Simulation summary

formula, symmetry, system, method, remark, result
otherwise H-covered Si(110), -, "reaction GeCl2(g) → GeCl2* (addition to dangling bonds; the Ge atom bridges the two sites) at two bonded surface atoms (bare Ge and bare Ge), 1.25 nm² cell", r2SCAN+rVV10, this method missed its lab check on barriers; a barrierless path may exist, activation energy from the adsorbed state 0.19 eV; saddle-point energy relative to the separated reactants -0.72 eV; reverse activation energy 0.38 eV
gas-phase reaction CH3CH(CH3)CHC(CH3)CH3 → Hdmpd + H2, -, "Hdmpd: 2,4-dimethyl-1,3-pentadiene", CCSD(T)//PBE0-D3(BJ), not checked against measurements, "heat of reaction, ΔH, at 298 K 114.9 kJ mol⁻¹"
CH3C(C)CH on Al/Co-terminated CoAl(110), -, -, rev-vdW-DF2, -, "Bader charge on the adsorbate (net) -1.69 e; ΔWF on adsorption, 0.91 nm² per adsorbate -0.50 eV; highest-frequency harmonic mode of the adsorbate 3016 1/cm"
short-circuited Au(111)/wurtzite GaN(0001)/Au(111) capacitor, -, "8 cation monolayers numbered in the direction of the polarization, single-domain state, abrupt contacts to face-centred cubic Au strained onto the film", r2SCAN+rVV10, not checked against measurements, Bader charge averaged over the cations in cation plane 7 1.61 e; Bader charge averaged over the cations in cation plane 8 1.46 e
β-Si3N4, P63/m, "B on Si's site next to O on N's site, charge -1, spin 1/2, on the N site with 3 Si at a mean 1.74 Å, about C1 symmetry, nucleus: N with 3 Si at 1.71 to 1.74 Å, 2.86 Å from the atom with the most spin", HSE06, this charge is never the stable one, local p-channel spin population (PAW-sphere projection) 0.011 electrons
hydroxylated α-Al2O3 (0001) facet with bridge-bonded OH at a surface concentration of 15.3/nm², -, "B atom (in BCl2; bonded to 2 Cl, and to O of the surface) of the adsorbed product of the step O-H* + BCl3 → O-BCl2* + HCl, adsorbed at a surface density of 0.73 × 10¹⁴ per cm²", PBEsol ΔSCF on r2SCAN+rVV10 geometries, "not checked against measurements; the product may have lower forms; less sure, as electrons probably drifted into a level that the hole pulls down", B 1s core-level shift with respect to B bound to 3 Cl atoms in gaseous BCl3 -2.47 eV
clean Si(001)-(2×1), -, "reaction C (adatom) + Si (top layer) → C (top layer) + Si (adatom) (incorporation of an adatom), cell cross-section 2.36 nm² parallel to the surface", r2SCAN+rVV10, not checked against measurements, incorporation energy (negative if favorable) -0.66 eV
"chlorinated monoclinic HfO2(-111), with 2.3 terminal Cl and 6.9 bridging Cl per nm²", -, surface Hf atom (bonded to 5 O and 2 Cl; 2.3 Å below the surface's top heavy atom; one of 3 alike), HSE06 ΔSCF on r2SCAN+rVV10 geometries, "its lab check passed, but had no case like this; less sure for a transition metal in a compound", Hf 4f7/2 core-level shift with respect to the substrate line -0.37 eV
bare W(110), -, "reaction [C5H7O2]* + Hf(OtBu)4 → OtBu* + [C5H7O2]Hf(OtBu)3* (Hf(OtBu)4 = tetrakis(tert-butoxo)hafnium) at a full inhibitor layer of acetylacetone (enol) (bound by Hacac → C5H7O2* + ½ H2; 2.7 per nm²), 1.48 nm² cell, gas at 10 Pa", transition-state theory on r2SCAN+rVV10, "not checked against measurements; from a constrained structure, not a true saddle; the final products' energy is unknown; with estimated vibrations", "log10(net TOF / s⁻¹) at 150 °C, without competing reactions -61.4; log10(net TOF / s⁻¹) at 250 °C, without competing reactions -51.1; log10(net TOF / s⁻¹) at 350 °C, without competing reactions -44.1"
Lu6Ni2Sn intermetallic, Immm, "r²SCAN geometry, a < b < c setting", HSE06, -, ⟨v_F⟩ 2.54 ×10⁵ m/s
hafnium zirconium oxide (HfZrO4), Pc, "Si-F pair (Si(Hf)–F(O)), polar orthorhombic phase, Hf and Zr in alternate (001) planes, charge +1, on the O site with 2 Hf at 2.04 to 2.13 Å and 1 Zr at 2.17 Å, atom: Si with 4 O at 1.62 to 1.71 Å and 1 Zr at 2.93 Å, part of the defect", PBEsol ΔSCF on r2SCAN geometries, such values missed their lab check; the frozen core may make Si's shifts 10 to 20% too large, Si 2p XPS chemical shift vs. Si on the Hf site (q = 0) 0.06 eV
LuPt intermetallic, Pnma, "crystal structure from r²SCAN, cell edges b, c, a in order of increasing length", LAK, -, "ρ₀λ product along a (constant mean free path approximation) 14.9 ×10⁻¹⁶ Ω m²; resistivity–mean free path product for transport along b, constant-λ approximation 11.9 ×10⁻¹⁶ Ω m²; ρλ along the c axis at constant λ 22.6 ×10⁻¹⁶ Ω m²; ρ_0λ from the directionally averaged conductivity in the constant-mean-free-path approximation 15.3 ×10⁻¹⁶ Ω m²"
the reaction CCCHCHCHCC* → CCCHCCHCC* + H* on Ru(10-15), -, -, rev-vdW-DF2, not checked against measurements, ΔE of reaction with adsorbates at infinite separation -0.13 eV
oxygen interstitial (O_i) in a-In-Ga-Zn-O with In:Ga:Zn = 5:1:3, -, "at a site where it rests at charge 0 as a peroxide ion, with O bonded to Zn at 2.02 Å, Zn at 2.10 Å, In at 2.23 Å, and O bonded to Zn at 2.00 Å, In at 2.31 Å", r2SCAN, "a learned potential made the glass; not checked against measurements, and a related check on crystals missed; one site in one model", ε(2−/0) − E_v 0.37 eV
the gas-phase dissociative electron attachment e⁻ + TeO2Br2 → TeO2Br⁻ + Br, -, -, PBE0-D3(BJ)//ωB97X-D3(BJ), not checked against measurements, minimum energy thermochemically required for the reaction at 0 K -2.58 eV
rutile TiO2, -, "(001) film strained 25% of the way to the lattice of SnO2, space group I212121", PBEsol, not checked against measurements; its symmetry isn't settled, "strain energy E_strain relative to the zero-stress cell 5.8 meV per formula unit; mean of the two in-plane principal stresses (tension taken as positive) 3.0 GPa; epitaxial strain (biaxial, positive if tensile) 0.96 %"
reaction Ni(acac)2(g) + 2/3 Si3H8(g) → NiSi2(s) + 2 CH3C(O)CHCCH2(g) + 5/3 H2(g) + 2 H2O(g), -, acac: acetylacetonate, r2SCAN+rVV10//rev-vdW-DF2, "this method missed its lab check, putting depositions too far uphill", E_elec(products) − E_elec(reactants) 2.26 eV; Gibbs free energy change at 200 °C for gaseous reactants and products each at 1 bar -0.80 eV; Gibbs free energy change at 300 °C for gaseous reactants and products each at 1 bar -1.39 eV; Gibbs free energy change at 400 °C for gaseous reactants and products each at 1 bar -1.99 eV
low-density non-crystalline InGaZnO4 (mass density 4.75 g/cm³), -, "Ga atom (bonded to 5 O; 3.87 Å from the defect) at interstitial H (charge +1; as a hydroxyl; nearest metals Zn at 2.5 Å, In at 2.6 Å, Zn at 2.6 Å, In at 2.8 Å and In at 3.0 Å)", HSE06 on r2SCAN geometries, such values missed their lab check; a learned potential made the glass, C_Q(⁷¹Ga) 7.3 MHz
In-Zn-O in the amorphous phase (In:Zn at. ratio 5:1), -, "In atom (bonded to 5 O at 2.04 to 2.56 Å), pristine, quenched model 1", HSE06 on r2SCAN geometries, "such values missed their lab check, which had only other elements; a learned potential made the glass", C_Q(¹¹⁵In) 361 MHz
N-doped tetragonal (P42/nmc) HfO2 with N on 3.12% of anion sites and charge-compensating O vacancies on 1.56% of O sites, -, "lattice-matched to the (111) plane of the polar phase at -2% biaxial strain, in its own lowest-energy orientation, Hf32O61N2 supercell", r2SCAN, "the same calculation in r2SCAN+rVV10 missed its lab check; the tetragonal cell is distorted, and is tetragonal only on average", "mean static relative permittivity at constant strain 39.2; out-of-plane static permittivity at fixed strain, fourfold axis about 55° from the film normal 45.5; smallest eigenvalue of the static ε_r tensor at zero strain change 18.9; intermediate principal low-frequency dielectric constant at constant strain, ionic plus electronic 36.6; largest principal static dielectric constant at fixed strain 62.2"
aqueous [VO2(C4H4O6)(H2O)]⁻, -, "trigonal bipyramidal, singlet, ligand bound by 1 alcohol O and 1 carboxyl O, protonated at alcohol O and carboxyl O; ligand, in any protonation state: L-tartrate", B3LYP-D4/C-PCM with 12 explicit outer waters, -, mean bond length from V to the ligand's alcohol O 1.885 Å; mean vanadium–carboxyl oxygen bond length 2.009 Å; ⟨r(V–O_oxo)⟩ 1.635 Å; mean V–O(H2O) bond length 2.032 Å; count of donated hydrogen bonds to outer-sphere water 4; number of HOH···solute hydrogen bonds from the outer waters 8
TaCl5 precursor or reactant on an unpassivated monoclinic ZrO2(-111) surface, -, "intact molecule, surface coverage 0.75 nm^-2", ωB97M-V//r2SCAN+rVV10, not checked against measurements, "energy of adsorption, negative when adsorption is favorable -3.69 eV"
loss of Cl⁻ from RuFCl on gas-phase electron attachment to leave neutral RuF, -, -, r2SCAN-D4//ωB97X-D3(BJ), not checked against measurements, minimum energy thermochemically required for the reaction at 0 K 0.93 eV
α-cristobalite SiO2(101) surface with 4.9 single silanol groups per nm², -, "O atom (in H5HfO3Si; bonded to H and Hf; accepting an H bond from O; one of 2 alike) of the adsorbed product of the step Hf-O-H* + SiH3(NiPr2) → Hf-O-SiH3* + HNiPr2 (earlier: HfCl4 binds at O-H and loses Cl as HCl, then H2O replaces the grafted group's Cl with OH, releasing HCl (three times)), adsorbed at a surface density of 0.61 × 10¹⁴ per cm²", HSE06 ΔSCF on r2SCAN+rVV10 geometries, "its lab check passed, but had no case like this; the product may have lower forms", oxygen 1s ionisation energy referred to the adsorbate-free surface's vacuum level after calibration against a single measured line 537.67 eV; O 1s core-level shift with respect to the substrate line -0.28 eV
Ge, Fd-3m, "interstitial Ag at the intrinsic stacking fault on (111), charge +1", r2SCAN (VASP), -, Bader charge of Ag at the lowest-energy site in the fault 0.2 e; minimum Ag–Ge separation for the most stable site within the fault 2.709 Å; Bader charge of Ag far from the fault 0.1 e; distance from Ag to its nearest Ge neighbor in the bulk-like region far from the fault 2.599 Å
"lone Cu adatom on the Pt-alloyed Ta(110) surface, with Pt in 25% of top-layer sites", -, -, RPBE, not checked against measurements; the added element's arrangement is assumed, activation energy for adatom hopping along the easiest direction 0.348 eV
"N-doped amorphous Ga-Zn-O (one N_O, Ga:Zn = 1:5)", -, "first shell of the O site before the defect is introduced: Ga at 1.84 Å, Zn at 1.96, 2.06 and 2.15 Å", HSE06 (relaxed in HSE06), "a learned potential made the glass; not checked against measurements, and a related check on crystals missed; one site in one model", effective Hubbard correlation energy U of the defect -0.03 eV
a-In–Ga–Zn–O with cation ratio In:Ga:Zn = 1:1:4, -, "O atom (bonded to 4 Zn; to 3 Zn without the defect; 3.12 Å from the defect) at an O vacancy holding two H (charge +2; as one H on metal and a hydroxyl; the missing O was bonded to 4 Zn; nearest metals Zn at 2.0 Å, Zn at 2.3 Å, Zn at 2.3 Å, Zn at 2.3 Å and Zn at 3.5 Å)", r2SCAN, "not checked against measurements; a learned potential made the glass; without the cell's charged background, about 0.2 eV higher per unit of positive charge; with the core hole its sign may differ", O 1s XPS binding energy shift (initial-state approximation) referenced to the mean of all O sites in the defect-free film 0.04 eV; change in the atom's initial-state O 1s binding energy on introducing the defect 0.33 eV
Al(CH3)2F on Al/Ir-terminated IrAl(110), -, -, detailed balance with unit sticking on rev-vdW-DF2, this method missed its lab check on binding energies, base-10 logarithm of the desorption rate constant in s⁻¹ at 200 °C -2.3; base-10 logarithm of the desorption rate constant in s⁻¹ at 300 °C 1.3; base-10 logarithm of the desorption rate constant in s⁻¹ at 400 °C 3.8
elementary step RhCl(CO)2* → RhCl(CO)* + CO* on Rh(111) in the presence of 7.9 preadsorbed CO per nm², -, 1.01 nm² of surface per periodic cell, rev-vdW-DF2, this method missed its lab check on clean surfaces' barriers; any barrier to entering the layer is left out, "apparent activation barrier, referenced to the gas-phase reactant -1.91 eV"
sinoite (Si2ON2), -, "Ta at the Si position (Ta(Si)), growth conditions chosen to minimise the dopant's formation energy, chemical potentials of -1.46 eV (Ta) and -1.41 eV (Si) referenced to the elements", r2SCAN with HSE06 band edges, not converged with the cell's size; an unsure finite-size correction; not checked against measurements, "formation energy (charge -4, Fermi level at VBM) 25.99 eV; formation energy (charge -5, Fermi level at VBM) 33.32 eV"
the reaction CH3CH2CH2CH2* → CH3CH2CH2CH* + H* on Si-terminated C49-TiSi2(021) (axes a < c < b), -, -, optB88-vdW//rev-vdW-DF2, not checked against measurements, ΔE of reaction with adsorbates at infinite separation 0.46 eV